Simulation summary

Compound & Space group & System & Functional & Remark & Result \\
\hline
TiSn$_4$S$_5$Se$_5$ & P3m1 & bromine at the selenium position (Br$_\text{Se}$) (site 3 of 5), 1/15 substitution & HSE06+D3(BJ) & doubtful: it includes the strain energy of another functional's geometry & ΔE$_{sub}$ 0.0 eV \\
(110) Ga$_2$SiS surface & I$\bar{4}$2d & film thickness 7.8 Å & PBEsol+D3(BJ) & - & ionization potential 5.1 eV \\